Calculated properties

Calculations on RbGaPH (space group P3m1) with GGA-PBEsol (remark: without LO-TO splitting) yield a maximum zone-center phonon frequency (no LO-TO splitting) of 1601 cm^-1. With r2SCAN meta-GGA, we obtain for BaIn2SnO6 (space group R3, rhombohedral) (remark: without LO-TO splitting) a maximum zone-center phonon frequency (no LO-TO splitting) of 658 cm^-1. With GGA-PBEsol, we obtain for Cd7S5Te2 (space group R3m, rhombohedral) (remark: without LO-TO splitting) a maximum zone-center phonon frequency (no LO-TO splitting) of 288 cm^-1. With r2SCAN meta-GGA, we obtain for SnFe3Ge2 (space group P6/mmm, hexagonal) (remark: without LO-TO splitting) a maximum zone-center phonon frequency (no LO-TO splitting) of 300 cm^-1. With HSE06 hybrid DFT, we obtain for Sn4Se5 (space group I4/m, tetragonal) (remark: without LO-TO splitting) a maximum zone-center phonon frequency (no LO-TO splitting) of 147 cm^-1. Calculations on Nb4VCrC2N4 (space group Cm, monoclinic) (+3% isotropic strain within the (100) plane) with r2SCAN meta-GGA (remark: without LO-TO splitting) yield a maximum zone-center phonon frequency (no LO-TO splitting) of 609 cm^-1. Calculations on WC-type MoC (+2% equibiaxial strain in (0001), other strain components zero) with DFT-LDA (remark: without LO-TO splitting) yield a maximum zone-center phonon frequency (no LO-TO splitting) of 590 cm^-1. Calculations on MgCd3S3Te (space group Pmn2_1, orthorhombic) with GGA-PBEsol (remark: without LO-TO splitting) yield a maximum zone-center phonon frequency (no LO-TO splitting) of 337 cm^-1. Calculations on WCrN (space group P4/nmm, tetragonal) with HSE06 hybrid DFT (remark: without LO-TO splitting) yield a maximum zone-center phonon frequency (no LO-TO splitting) of 587 cm^-1. With GGA-PBEsol, we obtain for Sn3Si2 (space group Imm2) (+0.5% uniaxial strain along [010]) (remark: without LO-TO splitting) a maximum zone-center phonon frequency (no LO-TO splitting) of 376 cm^-1. Calculations on Rb2LiRhF6 (space group Fm-3m, cubic) with r2SCAN meta-GGA (remark: without LO-TO splitting) yield a maximum zone-center phonon frequency (no LO-TO splitting) of 524 cm^-1. Calculations on AuAlS2 (space group R-3m) with r2SCAN meta-GGA (remark: without LO-TO splitting) yield a maximum zone-center phonon frequency (no LO-TO splitting) of 469 cm^-1.